Simulation summary

Compound & Symmetry & Functional & Result \\
\hline
Hf2PdTe6 & R-3 & BEEF-vdW & density of states within about 0.4 eV of the Fermi level 0.530 states/eV per atom \\
Sn5GeC4 & Imm2 & TASK & density of states within about 0.4 eV of the Fermi level 0.075 states/eV per atom \\
orthorhombic ZrIr2Pt & Cmmm, #65 & rev-vdW-DF2 & density of states within about 0.4 eV of the Fermi level 0.546 states/eV per atom \\
cubic ZrFeCo4 & F-43m, #216 & PBEsol & density of states within about 0.4 eV of the Fermi level 1.211 states/eV per atom; spin polarisation near the Fermi level -61.51 %; shear modulus (Hill average) 85.32 GPa; Young's modulus (Hill average) 224.5 GPa; elastic constant C11 304.3 GPa; elastic constant C12 152.8 GPa \\